{"formula": "Al2Co3GeTi2W", "sg": "Pm, monoclinic", "xc": "DFT (r2SCAN)", "volume [Å³ per atom]": 13.5}
{"formula": "Li2Na2O4Zr", "sg": "C2/m, monoclinic", "xc": "hybrid DFT (HSE06)", "volume [Å³ per atom]": 12.1}
{"formula": "HgAl2Po4", "sg": "I-4", "case": "Te substituting for Po, 1 in 20", "xc": "DFT (r2SCAN)", "lattice constant a [Å]": 6.397, "c [Å]": 12.23, "mean dopant-site bond length (CN = 3) [Å]": 2.731, "relative change in mean atomic volume [%]": -0.358}
{"formula": "MnTe6Ti2", "case": "neutral titanium monovacancy (V_Ti) in a sheet, 27 atoms/cell", "xc": "HISS", "remark": "doubtful: this k-mesh is coarse for a metal", "E_vac − EF [eV]": 4.95}